First-principles data

* monoclinic Ta₅W₂ (C2/m), (001) biaxial strain, ε = -0.5%: EAM (force field) volume 17.2 Å³/atom